DFT results

the N impurity in a Σ3 [1-10](112) symmetric tilt boundary of FCC Ir (interstitial site, solute coverage 1.38 atoms/nm²) was studied in PBEsol + spin-orbit coupling + Landauer transport (remark: the same calculation in r2SCAN missed its lab check on pure metals' clean boundaries; may not be converged), where its solute-induced increase in specific grain boundary resistance equals -0.056 fΩ m², its RA equals 0.545 fΩ m², its R̄ equals 50.9 % and its Landauer conductance per unit area equals 0.9334 ×10¹⁵ S/m². Within r2SCAN + Landauer transport, Sn at the Σ5 (310)[001] symmetric tilt grain boundary in bcc W (substituting for W, 1.26 solute atoms per nm²) (remark: this method missed its lab check on pure metals' clean boundaries; may not be converged) is found to have a solute-induced increase in specific grain boundary resistance of 0.22 fΩ m², a RA of 1.35 fΩ m², a R̄ of 54.0 % and a Landauer conductance per unit area of 0.4000 ×10¹⁵ S/m². Zn at the Σ3(110) twist GB in bcc Mo (substituted for Mo, areal solute concentration 1.19 atoms/nm²) was studied in LAK + Landauer transport (remark: the same calculation in r2SCAN missed its lab check on pure metals' clean boundaries; may not be converged), where its solute-induced increase in specific grain boundary resistance equals 0.111 fΩ m², its RA equals 0.902 fΩ m², its R̄ equals 50.1 % and its Landauer conductance per unit area equals 0.5550 ×10¹⁵ S/m². the Ru-decorated Σ5(001) twist GB in fcc-Rh (substituted for Rh, areal solute concentration 2.77 atoms/nm²) was studied in LAK + Landauer transport (remark: the same calculation in r2SCAN missed its lab check on pure metals' clean boundaries; may not be converged), where its solute-induced increase in specific grain boundary resistance equals 0.027 fΩ m², its RA equals 0.402 fΩ m², its R̄ equals 49.1 % and its Landauer conductance per unit area equals 1.220 ×10¹⁵ S/m². the Ta-decorated Σ5(001) twist GB in fcc-Cu (substituted for Cu, areal solute concentration 3.13 atoms/nm²) was studied in r2SCAN + Landauer transport (remark: this method missed its lab check on pure metals' clean boundaries; may not be converged), where its solute-induced increase in specific grain boundary resistance equals 0.868 fΩ m², its RA equals 1.03 fΩ m², its R̄ equals 53.2 % and its Landauer conductance per unit area equals 0.5181 ×10¹⁵ S/m².